First-principles data

According to r2SCANh, Pa₂ZnO₆ (P-31m, no. 162) has a net moment of 0.00 μB per atom.
According to r2SCAN, Hf₂MgGd₄K₂O₁₂ (C2/c, no. 15) (remark: the magnetic order is undecided) has a net moment of 0.00 μB per atom.
According to r2SCAN+U, V₂PbO₇ (P2₁/c, no. 14) has a net moment of 0.00 μB per atom.
At the r2SCAN level, Fe₃Ta₄ (P6/mmm, no. 191) shows a net moment of 0.69 μB per atom.